Relaxed structures from a DFT study of Mg on Ag's site at the 1/2⟨110⟩ edge dislocation in Ag (Fm-3m)

They can include metastable forms and reference structures, such as a clean host or a free molecule. Learned potentials proposed many of the starting structures, and made any amorphous part.

The defect in the perfect supercell (Ag287Mg), relaxed in PBEsol with the first 48 atoms held:
288
Lattice="22.9323 0 0 11.4661 21.0646 0 0 0 9.93" pbc="T T T"
Ag 5.733 7.022 0
Ag 8.6 7.022 0
Ag 11.466 7.022 0
Ag 14.333 7.022 0
Ag 10.033 2.341 0.828
Ag 18.633 9.362 0.828
Ag 21.499 9.362 0.828
Ag 24.366 9.362 0.828
Ag 21.499 16.384 0.828
Ag 8.6 4.681 1.655
Ag 11.466 4.681 1.655
Ag 20.066 11.703 1.655
Ag 22.932 11.703 1.655
Ag 10.033 0 2.483
Ag 7.166 7.022 2.483
Ag 10.033 7.022 2.483
Ag 12.899 7.022 2.483
Ag 21.499 14.043 2.483
Ag 17.199 9.362 3.31
Ag 20.066 9.362 3.31
Ag 22.932 9.362 3.31
Ag 25.799 9.362 3.31
Ag 10.033 4.681 4.138
Ag 21.499 11.703 4.138
Ag 5.733 7.022 4.965
Ag 8.6 7.022 4.965
Ag 11.466 7.022 4.965
Ag 14.333 7.022 4.965
Ag 10.033 2.341 5.793
Ag 18.633 9.362 5.793
Ag 21.499 9.362 5.793
Ag 24.366 9.362 5.793
Ag 21.499 16.384 5.793
Ag 8.6 4.681 6.62
Ag 11.466 4.681 6.62
Ag 20.066 11.703 6.62
Ag 22.932 11.703 6.62
Ag 10.033 0 7.448
Ag 7.166 7.022 7.448
Ag 10.033 7.022 7.448
Ag 12.899 7.022 7.448
Ag 21.499 14.043 7.448
Ag 17.199 9.362 8.275
Ag 20.066 9.362 8.275
Ag 22.932 9.362 8.275
Ag 25.799 9.362 8.275
Ag 10.033 4.681 9.103
Ag 21.499 11.703 9.103
Ag 0.002 0.004 -0.001
Ag 2.869 0.001 0.001
Ag 5.735 0.001 0
Ag 8.6 0.001 0.001
Ag 11.465 0 0.001
Ag 14.331 0.001 0.001
Ag 17.196 0.001 0.002
Ag 20.063 0.003 -0.001
Ag 17.199 7.022 0
Ag 20.065 7.023 0
Ag 22.932 7.023 0
Ag 25.799 7.022 0
Ag 8.601 14.041 0.003
Ag 11.466 14.041 0.002
Ag 14.332 14.044 0.001
Ag 17.199 14.043 0
Ag 20.066 14.043 0
Ag 22.932 14.043 0
Ag 25.799 14.044 0.001
Ag 28.666 14.044 0.001
Ag 1.437 2.346 0.828
Ag 4.301 2.341 0.828
Ag 7.167 2.341 0.828
Ag 12.899 2.341 0.829
Ag 15.764 2.342 0.828
Ag 18.628 2.347 0.829
Ag 21.498 2.344 0.825
Ag 7.166 9.362 0.828
Ag 10.033 9.362 0.829
Ag 12.9 9.362 0.828
Ag 15.766 9.363 0.828
Ag 27.232 9.363 0.828
Ag 10.034 16.38 0.832
Ag 12.898 16.385 0.828
Ag 15.766 16.384 0.827
Ag 18.633 16.383 0.827
Ag 24.365 16.384 0.828
Ag 27.232 16.384 0.828
Ag 30.1 16.386 0.828
Ag 2.868 4.684 1.656
Ag 5.734 4.681 1.655
Ag 14.332 4.682 1.655
Ag 17.197 4.684 1.656
Ag 20.065 4.682 1.654
Ag 22.932 4.682 1.654
Ag 8.6 11.702 1.657
Ag 11.466 11.702 1.657
Ag 14.333 11.703 1.656
Ag 17.199 11.703 1.655
Ag 25.799 11.703 1.655
Ag 28.665 11.704 1.656
Ag 11.469 18.724 1.657
Ag 14.337 18.725 1.653
Ag 17.201 18.724 1.656
Ag 20.066 18.724 1.656
Ag 22.932 18.724 1.656
Ag 25.797 18.724 1.657
Ag 28.661 18.726 1.654
Ag 31.53 18.724 1.658
Ag 1.436 0 2.482
Ag 4.303 0.001 2.484
Ag 7.167 0.001 2.483
Ag 12.898 0.001 2.484
Ag 15.763 0.002 2.484
Ag 18.629 0.001 2.482
Ag 21.499 -0.001 2.477
Ag 4.3 7.023 2.483
Ag 15.765 7.023 2.483
Ag 18.632 7.022 2.482
Ag 21.498 7.023 2.482
Ag 24.365 7.022 2.482
Ag 10.033 14.039 2.49
Ag 12.899 14.044 2.484
Ag 15.766 14.044 2.482
Ag 18.633 14.043 2.482
Ag 24.365 14.043 2.483
Ag 27.232 14.044 2.483
Ag 30.099 14.045 2.484
Ag 2.867 2.341 3.31
Ag 5.734 2.341 3.311
Ag 8.6 2.341 3.311
Ag 11.466 2.341 3.311
Ag 14.331 2.341 3.312
Ag 17.198 2.341 3.311
Ag 20.065 2.341 3.307
Ag 22.932 2.34 3.307
Ag 5.733 9.363 3.31
Ag 8.6 9.362 3.311
Ag 11.466 9.362 3.311
Ag 14.332 9.363 3.31
Ag 11.466 16.384 3.315
Ag 14.333 16.384 3.31
Ag 17.2 16.384 3.309
Ag 20.066 16.384 3.31
Ag 22.932 16.383 3.31
Ag 25.798 16.384 3.309
Ag 28.665 16.385 3.31
Ag 31.532 16.384 3.315
Ag 4.3 4.681 4.138
Ag 7.167 4.681 4.138
Ag 12.899 4.682 4.138
Ag 15.765 4.681 4.138
Ag 18.632 4.681 4.137
Ag 21.498 4.684 4.135
Ag 24.365 4.681 4.137
Ag 7.167 11.703 4.139
Ag 10.033 11.7 4.141
Ag 12.9 11.703 4.139
Ag 15.767 11.703 4.137
Ag 18.633 11.702 4.137
Ag 24.365 11.702 4.137
Ag 27.232 11.703 4.138
Ag 12.907 18.724 4.138
Ag 15.768 18.724 4.138
Ag 18.634 18.724 4.137
Ag 21.499 18.724 4.138
Ag 24.364 18.724 4.138
Ag 27.23 18.724 4.138
Ag 30.091 18.725 4.138
Ag 32.965 18.724 4.138
Ag 0 0 4.961
Ag 2.867 -0.001 4.965
Ag 5.734 0 4.966
Ag 8.6 0.001 4.965
Ag 11.466 0 4.966
Ag 14.332 0 4.967
Ag 17.199 0 4.966
Ag 20.066 0 4.961
Ag 17.199 7.021 4.965
Ag 20.066 7.022 4.965
Ag 22.932 7.022 4.965
Ag 25.799 7.021 4.965
Ag 8.6 14.044 4.969
Ag 11.467 14.043 4.969
Ag 14.334 14.043 4.965
Ag 17.201 14.043 4.964
Ag 20.066 14.043 4.965
Ag 22.932 14.043 4.965
Ag 25.798 14.043 4.965
Ag 28.665 14.044 4.965
Ag 1.433 2.34 5.792
Ag 4.3 2.34 5.793
Ag 7.167 2.341 5.793
Ag 12.899 2.341 5.794
Ag 15.766 2.341 5.794
Ag 18.633 2.34 5.792
Ag 21.499 2.346 5.786
Ag 7.167 9.362 5.793
Ag 10.033 9.361 5.794
Ag 12.9 9.362 5.793
Ag 15.767 9.361 5.792
Ag 27.232 9.361 5.792
Ag 10.033 16.385 5.799
Ag 12.903 16.383 5.794
Ag 15.769 16.382 5.792
Ag 18.634 16.384 5.792
Ag 24.365 16.384 5.793
Ag 27.23 16.383 5.792
Ag 30.096 16.384 5.794
Ag 2.867 4.681 6.62
Ag 5.733 4.681 6.62
Ag 14.333 4.681 6.621
Ag 17.199 4.681 6.62
Ag 20.066 4.682 6.619
Ag 22.932 4.682 6.619
Ag 8.6 11.702 6.621
Ag 11.467 11.702 6.622
Ag 14.335 11.7 6.62
Ag 17.2 11.703 6.62
Ag 25.799 11.703 6.62
Ag 28.664 11.701 6.62
Ag 11.468 18.724 6.619
Ag 14.337 18.723 6.622
Ag 17.201 18.724 6.619
Ag 20.067 18.724 6.62
Ag 22.932 18.724 6.62
Ag 25.797 18.724 6.62
Ag 28.661 18.724 6.622
Ag 31.53 18.724 6.619
Ag 1.432 -0.002 7.448
Ag 4.3 0 7.448
Ag 7.167 0 7.448
Ag 12.899 0 7.448
Ag 15.766 0 7.449
Ag 18.634 -0.001 7.448
Ag 21.499 0.004 7.444
Ag 4.3 7.021 7.448
Ag 15.766 7.022 7.447
Ag 18.632 7.022 7.447
Ag 21.499 7.022 7.447
Ag 24.366 7.022 7.447
Ag 12.904 14.037 7.447
Ag 15.768 14.043 7.447
Ag 18.633 14.043 7.447
Ag 24.365 14.043 7.448
Ag 27.231 14.043 7.448
Ag 30.096 14.038 7.448
Ag 10.034 14.04 7.451
Ag 2.866 2.34 8.275
Ag 5.733 2.341 8.275
Ag 8.6 2.341 8.275
Ag 11.466 2.341 8.275
Ag 14.333 2.341 8.276
Ag 17.2 2.341 8.275
Ag 20.066 2.343 8.274
Ag 22.931 2.343 8.273
Ag 5.733 9.362 8.275
Ag 8.6 9.362 8.276
Ag 11.467 9.362 8.276
Ag 14.333 9.362 8.276
Ag 11.469 16.381 8.277
Ag 14.336 16.383 8.274
Ag 17.201 16.383 8.275
Ag 20.067 16.383 8.275
Ag 22.932 16.383 8.275
Ag 25.798 16.383 8.276
Ag 28.663 16.384 8.275
Ag 31.53 16.381 8.277
Ag 4.3 4.681 9.102
Ag 7.167 4.681 9.103
Ag 12.899 4.681 9.103
Ag 15.765 4.681 9.103
Ag 18.632 4.682 9.102
Ag 21.499 4.684 9.101
Ag 24.366 4.682 9.102
Ag 7.166 11.702 9.104
Ag 10.033 11.7 9.104
Ag 12.9 11.702 9.104
Ag 15.766 11.703 9.103
Ag 18.633 11.703 9.102
Ag 24.365 11.703 9.103
Ag 27.232 11.703 9.103
Ag 12.904 18.725 9.103
Ag 15.775 18.724 9.103
Ag 18.636 18.724 9.103
Ag 21.499 18.724 9.103
Ag 24.362 18.724 9.103
Ag 27.223 18.724 9.103
Ag 30.094 18.724 9.103
Mg 32.965 18.725 9.103
